vdW-DF3-opt2 run on Be (beryllium) [P6₃/mmc] finished: G (polycrystalline average) = 158 GPa, aggregate Young's modulus = 332 GPa, isotropic Poisson ratio ν = 0.0500, C11 = 310 GPa, C12 = 25.5 GPa, C13 = 13.7 GPa [experiment: shear modulus = 150 GPa (polycrystal), Young's modulus = 293 GPa (polycrystal, 298 K), Poisson's ratio = 0.05 (293 K), C11 = 299.4 GPa (hexagonal, single crystal, 75 K), C12 = 27 GPa (hexagonal, single crystal, 298 K, adiabatic), C13 = 14 GPa (hcp, single crystal, 298 K)]